{"compound": "bulk AlF3", "space_group": "R-3c", "system": "etch reaction AlF3(s) + Hdmae(g) → AlF2(dmae)(g) + HF(g) (dmae = 2-dimethylaminoethoxide)", "method": "RPBE//r2SCAN+rVV10", "remark": "only r2SCAN+rVV10 has a lab check's verdict", "overall reaction energy per atom removed [eV]": 1.30}
{"compound": "beta-silicon nitride", "system": "substitutional palladium on the silicon site (Pd(Si)), charge -3, spin 1/2, about C1 symmetry, nucleus: N with 2 Si at 1.65 Å and 1 Pd at 2.13 Å, 2.13 Å from the atom with the most spin", "method": "HSE", "smallest-magnitude principal value of the ¹⁴N hyperfine tensor [MHz]": 42.6, "¹⁴N A-tensor eigenvalue of intermediate magnitude [MHz]": 42.9, "principal ¹⁴N hyperfine coupling constant of largest magnitude [MHz]": 63.9, "core polarisation term of the ¹⁴N isotropic HFCC [MHz]": -6.28}
{"compound": "amorphous SiO2 slab terminated with OH at an areal density of 4.1 nm⁻²", "system": "etch step (*O)3SiF + HCl(g) + NH3(g) → (*O)2SiClF + *OH + NH3(g) (HCl breaking the Si-O back bond, with NH3 as the proton's relay), at the Si that starts bonded to F at 1.58, O at 1.60, O at 1.61 and O at 1.63 Å, whose 1.63 Å bond breaks, 1.45 nm² cell", "method": "HSE06-D3(BJ)//r2SCAN+rVV10 with a CCSD(T) cluster correction", "remark": "r2SCAN+rVV10 missed its lab check on barriers; a higher saddle may lie on the way; one patch of a glass that a learned potential made; one site of one small amorphous model; the reference surface relaxed to a lower form; the saddle covers only a later part of the step; the saddle covers only part of the step; the surface is metastable, as it has a lower form", "reverse barrier from the adsorbed products [eV]": 1.61}
{"compound": "zinc-blende GaAs", "space_group": "F-43m", "system": "O on As's site next to Si on Ga's site, in its lowest form at each charge", "method": "DD-r2SCAN", "Ω_rel at q = 0 [Å^3]": -21.4, "min. slope of formation energy vs. (001) biaxial tensile strain across orientational variants of the defect, charge 0 [meV/%]": 26, "max. slope of formation energy vs. (001) biaxial tensile strain across orientational variants of the defect, charge 0 [meV/%]": 293, "minimum ∂E_form/∂ε over orientations, uniaxial tension along [110] with lateral relaxation, charge state 0 [meV/%]": -5, "strain derivative of the defect formation energy for uniaxial stress along [110] (tensile strain positive), charge state 0, maximum over defect orientations [meV/%]": 162}
{"compound": "interstitial O near the interface of amorphous HfO2 on amorphous InGa3Zn2O8", "system": "6.3 Å into the amorphous InGa3Zn2O8 from interface 1, bonded to 1 Ga + 1 O at charge +1, bonded to 1 Ga + 1 In + 2 Zn at charge -2, Fermi level at the VBM of amorphous InGa3Zn2O8, against O2 molecules", "method": "r²SCAN", "remark": "one site in one model; not converged with the cell's size; not checked against measurements", "formation energy for a defect charge of -2 [eV]": 2.81}
{"compound": "Nb at the Σ5 (001) twist grain boundary in bcc Mo", "system": "substituting for Mo 1.7 Å from the boundary plane, one solute atom per 0.99 nm²", "method": "r²SCAN", "remark": "this method missed its lab check", "segregation energy ΔE_seg from a bulk Mo substitutional site (negative if bound) [eV]": -0.04}
{"compound": "Y monomer on Ta(110)", "method": "transition-state theory on r2SCAN+rVV10", "remark": "this method missed its lab check on barriers", "surface-diffusion hop rate per path, lowest-barrier direction, 25 °C [s⁻¹]": 5.1e+10}
{"compound": "trimolybdenum silicide", "space_group": "Pm-3n, #223", "system": "dissolved V, rich limits set by the pure elements or spontaneous vacancies, ignoring other compounds", "method": "r²SCAN", "remark": "this method missed its lab check", "equilibrium activation energy for diffusion by the Mo vacancy mechanism, relative to its most stable site (Mo-rich limit) [eV]": 5.29, "equilibrium activation energy for diffusion by the Mo vacancy mechanism, relative to its most stable site (Si-rich limit) [eV]": 4.85}
{"compound": "alpha-quartz GeO2", "space_group": "P3121", "system": "interstitial Hf, in the lowest form on its migration path", "method": "r²SCAN", "remark": "a rival form or path lies close; not checked against measurements", "lowest eigenvalue of the elastic dipole tensor in charge state +4, with the Fermi level at the VBM (positive for lattice expansion) [eV]": -6.3, "intermediate principal value of the elastic dipole tensor (positive = expansive) for charge state +4, Fermi level at the VBM [eV]": -1.4, "largest principal value of the elastic dipole tensor in charge state +4 with the Fermi level at the VBM (positive for lattice expansion) [eV]": 4.4}
{"compound": "amorphous gallium-zinc oxide (5:1 Ga:Zn)", "system": "O atom (bonded to 3 Ga; 2.75 Å from the defect) at an O vacancy (charge +2; the missing O was bonded to 3 Ga; nearest metals Ga at 1.6 Å, Ga at 2.2 Å, Ga at 2.6 Å, Ga at 3.3 Å and Ga at 3.4 Å)", "method": "r²SCAN", "remark": "not checked against measurements; a learned potential made the glass; includes a lasting rearrangement of the glass; without the cell's charged background, about 0.2 eV higher per unit of positive charge; with the core hole its sign may differ", "initial-state O 1s core-level shift (CLS) from the mean O binding energy in the defect-free film [eV]": -0.01, "initial-state chemical shift of the O 1s XPS binding energy from the same atom's defect-free value [eV]": 0.36}
{"compound": "tungsten", "space_group": "Im-3m, #229", "system": "solute In on the (110) surface, unreconstructed, with the step along [1-11], on the vicinal (5 4 -1) surface with terraces 11.6 Å wide, one In per 8.2 Å of step, relative to In in place of a top-layer W atom in the terrace's middle", "method": "GGA-PBEsol", "remark": "not checked against measurements", "relative energy of the solute on a step-edge W lattice site [eV]": -0.25, "site energy for substitution of a top-layer W atom at the foot of the step [eV]": 1.46, "relative energy of the step-bound adatom configuration (additional W atom taken at the bulk energy per atom) [eV]": -0.36, "terrace adatom site energy E_site (bulk reference for the extra host W atom) [eV]": 0.40}
{"compound": "diamond cubic silicon", "system": "substitutional zinc atom (Zn(Si))", "method": "r2SCAN with HSE06 band edges", "remark": "a further charge may be stable", "lowest stable charge state q [e]": -2}